ordered In0.125Al0.875N in Cm, gold interstitial, ordered alloy
functional: DD-RSH-CAM
remark: a lower state may be missing; spin-orbit coupling matters here, and is left out; less sure for a partly filled d or f shell; this method missed its lab check
ε(+/-) − E_v: 4.68 eV
E_c − ε(+/-): 0.54 eV

HfSiO4 in I41/amd, W on Hf's site
functional: DD-RSH-CAM
remark: spin-orbit coupling matters here, and is left out; less sure for a partly filled d or f shell
ε(2+/+) − E_v: 3.28 eV
E_c − ε(2+/+): 5.61 eV
ε(+/0) − E_v: 4.78 eV
E_c − ε(+/0): 4.11 eV
ε(0/-) − E_v: 6.23 eV
E_c − ε(0/-): 2.66 eV

m-HfO2, sulfur incorporated on the oxygen sublattice paired with lutetium incorporated on the hafnium sublattice, most stable geometry for each charge state
functional: DFT-HSE06
remark: not checked against measurements
ε(+/-) − E_v: 2.35 eV
pressure coefficient of ε(+1/-1) − E_V: -18 meV/GPa
pressure coefficient of the (+1/-1) transition level relative to the conduction band, as depth below the CBM: 19 meV/GPa

α-Al2O3 in R-3c, Si on Al's site next to interstitial H, net spin 0 μB at charge 0 and 1 μB at charge -1
functional: DFT-HSE06
ε(0/-) − E_v: 6.45 eV
E_c − ε(0/-): 1.66 eV

tetragonal perovskite BaTiO3, palladium incorporated on the barium sublattice
functional: DD-RSH-CAM
remark: the perfect host is probably unstable at 0 K; less sure for a partly filled d or f shell
ε(2+/+) − E_v: 0.58 eV
E_c − ε(2+/+): 3.74 eV
ε(+/0) − E_v: 1.36 eV
E_c − ε(+/0): 2.96 eV
ε(0/-) − E_v: 3.10 eV
E_c − ε(0/-): 1.21 eV

beta-Si3N4, oxygen interstitial paired with phosphorus incorporated on the silicon sublattice, M_tot = 0 μ_B at q = +1, M_tot = 1 μ_B at q = 0, metastable state at q = 0
functional: DD-r²SCAN
remark: the pair isn't bound at some charges
ε(+/0) − E_v: 4.60 eV
E_c − ε(+/0): 2.35 eV

ordered PbZr0.5Ti0.5O3 in R3m, platinum incorporated on the zirconium sublattice
functional: r²SCAN with HSE06 band edges
remark: spin-orbit coupling matters here, and is left out; less sure for a partly filled d or f shell; may be too deep; the host's gap is unsure
ε(0/4-) − E_v: 2.25 eV
E_c − ε(0/4-): 1.63 eV

4H-SiC in P63mc, chlorine incorporated on the carbon sublattice paired with beryllium incorporated on the silicon sublattice, at the hexagonal C site and the quasi-cubic Si site, total magnetic moment 0 μB (charge +1) and 1 μB (charge 0), metastable state of charge +1
functional: DFT-HSE06
remark: depends on the cell's size
ε(+/0) − E_v: 2.57 eV
E_c − ε(+/0): 0.58 eV

ordered Mg0.5Zn0.5O in Pmc21, gold interstitial, ordered alloy
functional: DD-RSH-CAM
remark: a lower state may be missing; spin-orbit coupling matters here, and is left out; less sure for a partly filled d or f shell; a charge may not be stable; the host's gap may be too wide; this method missed its lab check
ε(3+/2+) − E_v: 1.14 eV
E_c − ε(3+/2+): 4.59 eV
ε(2+/+) − E_v: 1.27 eV
E_c − ε(2+/+): 4.46 eV

rhombohedral LiNbO3 in R3c, silver interstitial
functional: DFT-HSE06
remark: a lower state may be missing; a less sure level; less sure for a partly filled d or f shell; a charge may not be stable; the host's gap is unsure; the guest may have taken a host atom's site; this method missed its lab check
ε(4+/3+) − E_v: 1.00 eV
E_c − ε(4+/3+): 4.13 eV
ε(3+/2+) − E_v: 1.49 eV
E_c − ε(3+/2+): 3.64 eV
ε(2+/+) − E_v: 1.72 eV
E_c − ε(2+/+): 3.41 eV

Ga3AlP4 in P-43m, K on Ga's site, an ordered alloy
functional: DFT-HSE06
ε(+/0) − E_v: 0.26 eV
E_c − ε(+/0): 2.03 eV
ε(0/-) − E_v: 0.84 eV
E_c − ε(0/-): 1.45 eV
ε(-/2-) − E_v: 1.17 eV
E_c − ε(-/2-): 1.11 eV

wurtzite AlN in P63mc, Pd on Al's site, net spin 1 μB at charge +2 and 2 μB at charge +1
functional: DD-r²SCAN
ε(2+/+) − E_v: 0.54 eV
E_c − ε(2+/+): 6.11 eV

zinc blende AlP, barium incorporated on the aluminum sublattice
functional: r²SCAN with HSE06 band edges
remark: not converged with the cell's size; a charge may not be stable; an unsure finite-size correction; this method missed its lab check
ε(3+/+) − E_v: 0.00 eV
E_c − ε(3+/+): 2.28 eV

bixbyite In2O3 in Ia-3, nitrogen incorporated on the oxygen sublattice paired with germanium incorporated on the indium sublattice, most stable geometry for each charge state
functional: DFT-r2SCAN
remark: its two charges lie on unlike sites or axes; not checked against measurements
ε(3+/0) − E_v: 0.75 eV
pressure coefficient of ε(+3/0) − E_V: -28 meV/GPa
pressure coefficient of the (+3/0) transition level relative to the conduction band, as depth below the CBM: 61 meV/GPa

F-for-Se substitution in a suspended 2H Janus WSSe monolayer
functional: DFT-HSE06
remark: a charge is only barely stable; such values missed their lab check
ε(0/-) − E_v: 2.10 eV
E_c − ε(0/-): 0.14 eV
CTL (0/-1) w.r.t. vacuum: -3.72 eV

A-La2O3, silicon incorporated on the lanthanum sublattice, M_tot = 1 μ_B at q = 0, M_tot = 0 μ_B at q = -1, metastable state at q = -1
functional: DFT-r2SCAN
remark: one charge is never the lowest (negative U); depends on the cell's size; this method missed its lab check
ε(0/-) − E_v: 4.11 eV
E_c − ε(0/-): 0.11 eV